First-principles data

Ca2BiTaO6 (space group Amm2, No. 38) by PBE0@PBE → theoretical smallest direct gap 5.387 eV
Sr4Pb3O10 (space group I4/mmm) by HSE06 → theoretical smallest direct gap 1.631 eV
LiCo2IO6 (space group R3, No. 146) by PBEsol (remark: doubtful: two programs disagree under PBEsol) → theoretical smallest direct gap 0.559 eV
C2Br3N (space group Cmc21), at 3 GPa by evGW0@r²SCAN → theoretical smallest direct gap 5.565 eV
GaBiV2O8 (space group P-1, No. 2) by HSE06 → theoretical smallest direct gap 3.092 eV
CaLa2TiO6 (space group R-3, No. 148) by HSE06 → theoretical smallest direct gap 5.075 eV, median energy of the optical transitions 9.667 eV
silane (SiH4) (space group I-43m, No. 217) by HSE06+D3 → theoretical smallest direct gap 8.343 eV
Ca4MgSe5 (space group R-3m, No. 166) by HSE06 → theoretical smallest direct gap 3.768 eV